{"formula": "Cr3V(PO4)6", "sg": "P1", "xc": "r2SCAN+U", "bulk modulus [GPa]": 63}
{"formula": "F6H6HfO2", "sg": "P-3m1", "xc": "r2SCAN+rVV10", "spin-orbit-corrected cohesive energy E_coh [eV per atom]": 4.34}
{"formula": "Fe2GeP", "sg": "P21/c", "xc": "r2SCAN", "ρλ product along the least favorable axis [×10⁻¹⁶ Ω m²]": 44.9}
{"formula": "lanthanum nickel osmium silicide La2Ni3OsSi4", "sg": "P-4m2", "xc": "r2SCAN", "absorption cross section per unit volume of a small sphere in water from 400 to 700 nm [μm²/μm³]": 17, "absorption cross section per unit volume of a small sphere in water from 700 to 1350 nm [μm²/μm³]": 6.2}
{"formula": "cesium protactinium oxide Cs4Pa3O10", "sg": "I4/mmm", "xc": "r2SCAN", "cell volume per atom [A^3/atom]": 19.0}
{"formula": "rubidium zinc selenide Rb2ZnSe2", "sg": "Ibam", "xc": "r2SCAN+rVV10", "mean atoms-in-molecules (AIM) basin volume for Rb [Å³]": 29.8, "mean atoms-in-molecules (AIM) basin volume for Zn [Å³]": 13.8, "mean atoms-in-molecules (AIM) basin volume for Se [Å³]": 42.0}
{"formula": "O9P3Pd", "sg": "P-1", "xc": "HSE06", "highest Pd on-site moment magnitude within atom-centered spheres [Bohr magnetons]": 0.63}
{"formula": "MoNi5Cu2 intermetallic", "sg": "I4/mmm", "xc": "r2SCAN", "ωp [eV]": 3.36, "vF,rms [×10⁵ m/s]": 2.21, "interconnect figure of merit ρλ [×10⁻¹⁶ Ω m²]": 11.2, "smallest principal plasma frequency [eV]": 3.28, "largest intraband plasma frequency [eV]": 3.40, "ρλ product along the best axis [×10⁻¹⁶ Ω m²]": 11.0}
{"formula": "BrCrO4Tl", "sg": "C2/m", "xc": "r2SCAN shifted to the HSE06 gap", "RI at 589 nm (along b)": 2.25, "refractive index (589 nm, 27° from c)": 2.31, "refractive index at 589 nm for light polarized at 52° to a": 2.38}
{"formula": "ordered Zr0.5Ti0.5Co", "sg": "P4/mmm", "xc": "r2SCAN", "average Zr Bader charge [e]": 1.31, "average Ti Bader charge [e]": 1.32, "average Co Bader charge [e]": -1.31}
{"formula": "zirconium tantalum carbide Zr4Ta2C5", "sg": "C2/m", "xc": "r2SCAN", "shear modulus G [GPa]": 157, "modulus of elasticity [GPa]": 381, "negative ratio of transverse to axial strain": 0.21, "density [g/cc]": 8.83, "bulk modulus under hydrostatic loading [GPa]": 221, "elastic anisotropy index Aᵁ": 0.11}
{"formula": "Tl2Mn2CrS6", "sg": "C2/m", "xc": "r2SCAN", "principal EFG component Vzz at the Cr site [×10²¹ V/m²]": 0.82, "electric field gradient asymmetry η at the chromium nucleus": 0.15, "magnitude of CQ(Cr) [MHz]": 2.96, "highest NQR transition frequency for Cr [MHz]": 1.49}
{"formula": "Sc2Fe3Ir intermetallic", "sg": "R-3m", "xc": "r2SCAN", "modulus of the Sc atomic spin moment with SO coupling [Bohr magnetons]": 0.51, "modulus of the Fe atomic spin moment with SO coupling [Bohr magnetons]": 2.77, "modulus of the Ir atomic spin moment with SO coupling [Bohr magnetons]": 0.51, "total spin magnetic moment with spin-orbit coupling [μB per formula unit]": 6.75}
{"formula": "AgCrO7P2", "sg": "P2_1/c", "xc": "r2SCAN+U", "minimum P–O interatomic distance [angstrom]": 1.50, "minimum Cr–O interatomic distance [angstrom]": 1.94, "minimum Ag–O interatomic distance [angstrom]": 2.36}
{"formula": "Y3Rh2IrIn3 intermetallic", "sg": "P-62m", "xc": "r2SCAN", "interband part of Im ε(ω) at a photon energy of 3 eV": 14, "interband part of Im ε(ω) at a photon energy of 5 eV": 7.9}
{"formula": "barium lanthanum nickel germanide BaLaNi2Ge4", "sg": "Amm2", "xc": "r2SCAN", "real part of the relative permittivity at 633 nm": 3.0, "imaginary relative permittivity (2nk) at 633 nm": 13}